{"compound": "InGaZnO4 quenched into the amorphous state at 270 K ps⁻¹", "system": "O atom (bonded to 1 In and 3 Zn; 2.95 Å from the defect) at an O vacancy holding one H (charge -1; as H on metal; the missing O was bonded to 1 In, 1 Ga and 2 Zn; nearest metals Ga at 1.9 Å, In at 2.2 Å, Zn at 2.2 Å, Zn at 2.7 Å and Zn at 3.6 Å)", "method": "HSE06 on r²SCAN geometries", "remark": "such values missed their lab check; a learned potential made the glass; it may ionize in a larger cell; metals trap two of the electrons, and in HSE06 such forms are almost never as stable as charge +1", "quadrupole coupling C_Q of ¹⁷O [MHz]": 1.29}